Simulation summary

| formula | symmetry | functional | result |
|---|---|---|---|
| CaLaTi2O6 | P2 | r²SCAN+U | computed smallest direct gap 0.56 eV |
| sulvanite-type Cu3TaS4 | P-43m | r2SCAN | stiffness coefficient c<sub>11</sub> 97.5 GPa; stiffness coefficient c<sub>12</sub> 14.7 GPa; stiffness coefficient c<sub>44</sub> 20.0 GPa |